Simulation summary

- the insertion of Ga(CH3) into H3Si-PH2: CCSD(T) (PySCF, jul-cc-pV(D+d)Z) precursor complex binding energy 7.73 kJ mol⁻¹, ΔEr -89.91 kJ mol⁻¹
- Cs moving from one O to the next past their shared Si⁴⁺ in model A of non-crystalline SiO2 (around site 79, with Si-O-Si angles of 137° and 138°): PET-MAD (a learned potential) formation energy with the atom's chemical potential taken in crystalline Si -9.06 eV, final-state energy relative to the initial state of the hop 0.369 eV
- Ge migration along the Si⁴⁺-O-Si⁴⁺ bridge in amorphous SiO2 (model G, bridge 27, Si-O-Si angle 131°) under +4.5% strain: PET-MAD (a learned potential) final-state energy relative to the initial state of the hop 0.0372 eV, diffusion barrier 0.298 eV
- H3C–SiH2SiH3 bond insertion by CHI: CCSD(T) at the basis limit insertion barrier height 22.87 kJ mol⁻¹, ΔEr -366.49 kJ mol⁻¹, singlet–triplet gap of the inserting species 21.16 kJ mol⁻¹
- In impurity occupying the Si site with 2 Ge and 2 Si neighbours on the film side of the interface between Si0.5Ge0.5 and amorphous Ti0.33(Si,Ge)0.67 (site 1, sample 3): r²SCAN (VASP, relaxed, spin orbit: False) segregation energy with respect to a bulk site -0.521 eV, electron injection barrier shift 0.179 eV, volume expansion caused by the dopant 7.82 Å3
- O-covered Al–Mo–Al(111) surface under a strain of -4.8%: PET-MAD (a learned potential) oxygen adsorption energy (θ = 1/4 ML) -5.26 eV, ΔE_ads(O, 1/4 → 1/2 ML) -5.14 eV, differential Ead of O (θ from 1/2 to 1 ML) -5.83 eV, perpendicular O vibrational frequency at 1/4 ML 437 cm^-1
- O2 on Mo(110), bare: r²SCAN (VASP) Ea for O2 dissociation 0.00 eV, O2 adsorption energy (dissociative) -8.45 eV, work function Φ before O2 reaches the surface 4.74 eV
- C-doped Mo Σ7(123) grain boundary (interstitial site 3): PET-MAD (a learned potential) energy of segregation per defect -1.37 eV, excess volume 0.397 angstrom
- a Σ11(113) grain boundary in Ir with C in hole 1: PET-MAD (a learned potential) energy of segregation per defect -0.26 eV, GB energy 0.116 J/m^2, excess volume 0.517 angstrom
- silicon diffusion step along the Si³⁺–O–Si⁴⁺ bridge at a Si(001)–SiO2 interface strained by -3.0% (model B, crossing no. 1, 123° Si–O–Si angle): PET-MAD (a learned potential) final-state energy relative to the initial state of the hop -0.00977 eV, diffusion barrier 0.833 eV
- B for Si in plane 1 (site 1, with 1 Ti, 1 Ge and 3 Si as neighbours) at a contact of amorphous Ti0.50(Si,Ge)0.50 on Si0.5Ge0.5, sample 1: r2SCAN volume expansion caused by the dopant -10.9 Å3, energy remaining after the dopant is removed 0.00034 eV, abs(ΔV) remaining after removal of the dopant 0.016 Å3
- O/Ru(0001) (ε = +8%): r²SCAN (VASP, four layers) oxygen adsorption energy (θ = 1/4 ML) -3.35 eV, ΔE_ads(O, 1/4 → 1/2 ML) -2.60 eV, differential Ead of O (θ from 1/2 to 1 ML) -2.21 eV, work-function change Δφ at 1/4 monolayer 0.30 eV, perpendicular O vibrational frequency at 1/4 ML 400 cm^-1
- Be hopping along Si⁰-Si³⁺-O at a Si(111)/SiO2 interface, model E (entry 33: Si-Si 2.43 Å, Si-O-Si 131°): PET-MAD (a learned potential) final-state energy relative to the initial state of the hop -1.78 eV, diffusion barrier 0.0322 eV
- Al-on-Si defect in atomic layer 4 (site 1, next to 4 Si atoms) of the Si/amorphous Ti0.50Si0.50 junction, sample 11: a tunnelling model on r²SCAN (VASP, relaxed) log₁₀(ρc in Ω·cm²) -9.27
- Σ13(510) Mo grain boundary with S at interstitial site 1: r2SCAN energy of segregation per defect -3.07 eV, GB energy 0.0132 J/m^2, excess volume 0.561 angstrom, area-specific resistance 0.9751 fΩ m²
- K migration along O-Si⁴⁺-O at the Si(111)/SiO2 interface under -2.4% strain (model A, around site 6, Si-O-Si angles 130° and 120°): PET-MAD (a learned potential) formation energy with the atom's chemical potential taken in crystalline Si -7.42 eV, final-state energy relative to the initial state of the hop 0.0107 eV